Compound & Space group & Case & Theory & Remark & Result \\
\hline
COH adsorbed on Al-terminated D023-ZrAl3(110) & - & - & RPBE//rev-vdW-DF2 & the same calculation in rev-vdW-DF2 missed its lab check & reaction energy to form it from the gases CH4, H2O and H2 3.03 eV \\
initially bare InP(110), after adsorbing 12.2 Br per nm² & - & removal of one surface atom as InBr3(g), 1.47 nm² cell & HSE06//r2SCAN+rVV10 & not checked against measurements; a rebuilt layer, which a real surface needn't reach; an upper bound & minimum removal energy over the sites sampled, any ligands coming from the surface 0.83 eV \\
amorphous Ga-Zn-O with Ga:Zn = 1:2 & - & O atom (bonded to 1 Ga and 2 Zn; 3.54 Å from the defect) at interstitial H (charge +1; as a hydroxyl; nearest metals Zn at 2.4 Å, Ga at 2.4 Å, Zn at 2.5 Å, Zn at 2.7 Å and Ga at 2.9 Å) & LAK on r2SCAN geometries & such values missed their lab check; a learned potential made the glass & ¹⁷O C_Q 4.40 MHz \\
α-cristobalite SiO2(101) surface with 4.9 single silanol groups per nm² & - & band of the Si-O stretch of OH bonded to Hf and Si (mixed with the torsion of OH bonded to Si; 2 modes per cell) at the reacting site before the step Hf-O-H* + Ti(OMe)4 → Hf-O-Ti(OMe)3* + MeOH (earlier: HfCl4 binds at O-H and loses Cl as HCl, then H2O replaces the grafted group's Cl with OH, releasing HCl (three times)), 1.6 nm² cell & GGA-PBEsol & such values missed their lab check in r2SCAN+rVV10 & intensity-weighted centroid of the harmonic frequencies 846 cm⁻¹ \\
(2×1)-reconstructed Ge(100) surface with each dimer atom capped by a single H & - & etch step (*Ge)2(*GeH)GeF + HF(g) + H2O(g) → (*Ge)2GeF2 + *GeH2 + H2O(g) (HF breaking the Ge-Ge dimer bond, with H2O as the proton's relay), 1.28 nm² cell & transition-state theory on HSE06-D3(BJ)//r2SCAN+rVV10 with a ωB97M-V cluster correction & r2SCAN+rVV10 missed its lab check on barriers & common logarithm of the rate coefficient in s⁻¹ for crossing the barrier from the adsorbed state at 25 °C -11.4; common logarithm of the rate coefficient in s⁻¹ for crossing the barrier from the adsorbed state at 250 °C -1.3; common logarithm of the rate coefficient in s⁻¹ for crossing the barrier from the adsorbed state at 600 °C 4.1 \\
Cl substituting for Cu at the metastable form of the coincidence interface of Al-terminated θ-CuAl2(001) with N-terminated WC-type TaN(0001) & - & one solute atom per 1.08 nm², matched at 3:15 surface cells, rotated by 15°, TaN strained by 0.1% and -3.7% & GGA-PBEsol & not checked against measurements; an idealized interface, with no sites tried inside the TaN; the clean interface may be only metastable; a lower structure may exist; the solute relaxes over 1 Å off that site & segregation energy from its most stable form, off the lattice sites beside an empty Cu site, in bulk CuAl2 (negative if bound) (most stable site) -2.72 eV \\
Pca2₁ ZrO2 with 6.25% V on cation sites and 3.12% N on anion sites & - & stress-free, one quasi-random Zr30V2O62N2 cell, single domain, axis 1 the long one and 3 along the polarization as counted from fluorite & GGA-PBEsol & not checked against measurements & e31 -2.34 C/m²; e32 -2.14 C/m²; e15 -0.43 C/m²; e24 0.77 C/m² \\
substrate-free HfO2 film 8 cation layers thick, cut parallel to the (110) plane of the monoclinic P21/c crystal & - & with 3 HCl taken up on each face per 38 Å² cell & one-shot HSE06 on r2SCAN+rVV10 orbitals and geometries & not checked against measurements; sensitive to the arrangement of H; the k-mesh can miss a band edge & depth of the bulk conduction band minimum below the mean vacuum level of the two faces 3.79 eV \\
zinc-blende gallium arsenide & - & (B_{Ga} + H_{i}) complex, charge +1, Cs symmetry, local vibrational mode: the 4th highest of 6 & r²SCAN & the structure may be metastable in r2SCAN & wave number within the harmonic approximation 492 cm⁻¹; harmonic vibrational frequency with the defect's ¹¹B replaced by ¹⁰B 515 cm⁻¹ \\
N dangling bond (backed by two Si) with added F near the interface of Si3N4 on the polar faces of GaN & - & 2.7 Å into the amorphous Si3N4 from interface 1, the Ga face, (0001), of GaN against Si3N4 & TASK & one site in one model; one charge is only metastable; the glass itself may hold the carrier; a lower structure may be missing; the passivant doesn't stay bonded at the defect; the defect moves or rebonds away from this site; the same calculation in HSE06 missed its lab check & Fermi level position above the GaN VBM where the stable charge state changes between 0 and -1 0.08 eV \\
amorphous mixed oxide of indium, gallium and zinc in the atomic proportions 3:2:1 & - & O atom (bonded to 3 Ga; 3.60 Å from the defect) at interstitial H (charge -1; as a hydroxyl; nearest metals Ga at 2.6 Å, Ga at 2.6 Å, In at 2.6 Å, Ga at 2.6 Å and In at 2.7 Å) & r²SCAN & such values missed their lab check; a learned potential made the glass; it may ionize in a larger cell; metals trap two of the electrons, and in HSE06 such forms are almost never as stable as charge +1 & ¹⁷O C_Q 6.02 MHz; ηQ 0.15 \\
tetragonal molybdenum disilicide & No. 139 & cleavage along a (001) plane decorated with H interstitials, C11b structure, 2.44 H per nm² or 1 per 4 primitive cells of the plane, neutral cell, cut between atomic planes 1.33 Å apart, with Si outermost on both sides & PBEsol on rescaled r2SCAN geometries & not checked against measurements & change in relaxed ideal work of fracture per H atom (energy at the new surface minus that in the bulk, negative if embrittling) -1.65 eV; relative change in relaxed cleavage energy compared with the pristine crystal -12.3 %; relaxed W_sep (total for the two surfaces) 4.63 J/m2 \\